DFT results

Within HSE06 on r2SCAN geometries, an O atom (bonded to 2 In and 2 Ga; 2.33 Å from the defect) at interstitial H (charge +1; as a hydroxyl; nearest metals Ga at 2.5 Å, Ga at 2.5 Å, Ga at 2.8 Å, Ga at 2.8 Å and In at 3.0 Å) in a-InGaZnO (In:Ga:Zn = 1:4:1) (remark: such values missed their lab check; a learned potential made the glass) is found to have a ¹⁷O C_Q of 2.66 MHz.

An O atom (bonded to 3 In and 1 Zn; 3.26 Å from the defect) at interstitial H (charge +1; as a hydroxyl; nearest metals Zn at 2.4 Å, In at 2.8 Å, In at 2.8 Å, In at 2.9 Å and In at 3.2 Å) in amorphous In-Zn oxide (In:Zn = 2:1) was studied in LAK on r2SCAN geometries (remark: such values missed their lab check; a learned potential made the glass), where its ¹⁷O C_Q equals -3.03 MHz.

An O atom (bonded to 1 In and 2 Zn; 3.14 Å from the defect) at an O vacancy (charge +2; the missing O was bonded to 1 Ga and 3 Zn; nearest metals Zn at 2.2 Å, Ga at 2.2 Å, Zn at 2.2 Å, Zn at 2.6 Å and Ga at 3.2 Å) in a-InGaZnO (In:Ga:Zn = 2:1:3) was studied in r²SCAN (remark: such values missed their lab check; a learned potential made the glass; includes a lasting rearrangement of the glass), where its ¹⁷O C_Q equals 4.38 MHz and its asymmetry η_Q of the quadrupole coupling tensor equals 0.39.

An O atom (of a hydroxyl; neighbours In at 2.18 Å (which has 6 O), In at 2.25 Å (6 O); H at 0.967 Å; 0.97 Å from the defect) at interstitial H (charge +1; as a hydroxyl; nearest metals In at 2.7 Å, In at 2.8 Å, In at 3.0 Å, Ga at 3.2 Å and Ga at 3.3 Å) in low-density amorphous InGaZnO4 (5.53 g/cm³) was studied in HSE06 on r2SCAN geometries (remark: such values missed their lab check; a learned potential made the glass; includes a lasting rearrangement of the glass), where its ¹⁷O C_Q equals -6.91 MHz and its asymmetry η_Q of the quadrupole coupling tensor equals 0.47.

Within r²SCAN, an O atom (neighbours Ga at 1.93 Å (which has 4 O), In at 2.18 Å (6 O), In at 2.26 Å (4 O), In at 2.27 Å (6 O); 2.56 Å from the defect) at an O vacancy (charge 0; the missing O was bonded to 2 In and 1 Ga; nearest metals In at 1.5 Å, In at 1.8 Å, Ga at 2.2 Å, In at 3.6 Å and Ga at 3.7 Å) in a-InGaZnO (In:Ga:Zn = 3:2:1) (remark: such values missed their lab check; a learned potential made the glass; the structure isn't a minimum in HSE06) is found to have a ¹⁷O C_Q of -3.64 MHz and an asymmetry η_Q of the quadrupole coupling tensor of 0.81.

An O atom (bonded to 3 Ga; 3.19 Å from the defect) (the lower in coupling of 2 such) at interstitial H (charge -1; as a hydroxyl; nearest metals Ga at 2.4 Å, Ga at 2.5 Å, Ga at 2.6 Å, Ga at 2.6 Å and Ga at 2.9 Å) in Ga2O3 with an amorphous structure was studied in LAK on r2SCAN geometries (remark: such values missed their lab check; a learned potential made the glass; metals trap two of the electrons; includes a lasting rearrangement of the glass), where its ¹⁷O C_Q equals 2.77 MHz.

An O atom (bonded to 3 Ga; 2.79 Å from the defect) at an O vacancy (charge 0; the missing O was bonded to 3 Ga; nearest metals Ga at 1.7 Å, Ga at 2.2 Å, Ga at 2.2 Å, Ga at 3.4 Å and Ga at 3.5 Å) in amorphous InGaO_x (In/Ga = 1/5) was studied in HSE06 on r2SCAN geometries (remark: such values missed their lab check; a learned potential made the glass; includes a lasting rearrangement of the glass), where its ¹⁷O C_Q equals 4.85 MHz.

Within HSE06 on r2SCAN geometries, an O atom (bonded to 3 In; 3.68 Å from the defect) at interstitial H (charge -1; as H on metal; nearest metals In at 1.9 Å, In at 1.9 Å, In at 2.3 Å, In at 3.0 Å and Zn at 3.6 Å) in amorphous InZnO_x (In/Zn = 5/1) (remark: such values missed their lab check; a learned potential made the glass; usually not the lowest form at this charge) is found to have a ¹⁷O C_Q of 6.35 MHz.